{"compound": "Si atom at the Σ3 twist boundary on the (110) plane of bcc W", "system": "most stable site, one solute atom per 0.85 nm²", "method": "r2SCAN", "shortest Si-W distance from the solute [Å]": 2.66, "Bader charge of the Si solute [e]": -0.44, "Voronoi volume of the Si solute [Å³]": 15.8}